crystal & case & theory & remark & smallest-magnitude principal value of the ¹⁹⁵Pt hyperfine tensor [MHz] & intermediate-magnitude principal value of the ¹⁹⁵Pt hyperfine tensor [MHz] & ¹⁹⁵Pt principal hyperfine coupling constant (largest in magnitude) [MHz] & ¹⁹⁵Pt isotropic hyperfine constant from core spin polarization [MHz] \\
\hline
rutile SnO2 & platinum at the tin position (Pt_Sn), charge +1, spin 1/2, about D2h symmetry, nucleus: Pt with 6 O at 1.94 to 2.00 Å, part of the defect and with the most spin & HSE & transition-metal guests' couplings missed their lab check; much of the isotropic part may be the PAW potential's error; the orbital term is left out, and may be large & -359 & -361 & -967 & -955 \\